With RPBE, we obtain for a (010)-oriented surface of monoclinic HfO2 (slab thickness = 10.3 Å) an ionization energy of 3.4 eV.
Calculations on a (100)-oriented surface of ZrTiO4 (space group Pmma) (slab thickness = 7.8 Å) with GGA-PBEsol yield an ionization energy of 6.7 eV.
With PBE0, we obtain for a (11-20)-oriented surface of ScCdInO4 (space group R3m) (slab thickness = 5.1 Å) an ionization energy of 6.5 eV.
With PBE+D3, we obtain for a sheet of SnSSe (space group P3m1) (3 layers) (remark: doubtful) an ionization energy of 6.0 eV.
Calculations on the (001) surface of CaC2 (space group I4/mmm) (15.8 Å film) with r²SCAN yield an ionization energy of 6.4 eV.
With AM05, we obtain for a two-dimensional structure of WMoTe4 (space group Cm) (2L) (remark: doubtful) an ionization energy of 4.7 eV.
With GGA-PBE, we obtain for a (110)-oriented surface of orthorhombic tridymite (SiO2) (space group C2221) (slab thickness = 13.1 Å) an ionization energy of 6.5 eV. When SiO2 (amorphous) is measured, the ionisation energy is 9.4 eV.
With HSE03, we obtain for a (010)-oriented surface of SnS (space group Pnma) (slab thickness = 4.0 Å) an ionization energy of 5.5 eV. As measured, SnS (Pnma) has an ionisation energy of 4.71 eV (single crystal, 300 K, XPS).